Calculated properties

ordered HgSe0.8S0.2 (R3m, #160) by HSE06 + spin-orbit coupling => undoped carriers of each sign (300 K) 1.2e+18 per cm³, undoped carriers of each sign (600 K) 4.3e+18 per cm³, undoped carriers of each sign (900 K) 9.5e+18 per cm³
CaNiVO9P2 (Pnma, #62) by r2SCAN+U (remark: without LO-TO splitting) => highest zone-center phonon 1217 cm-1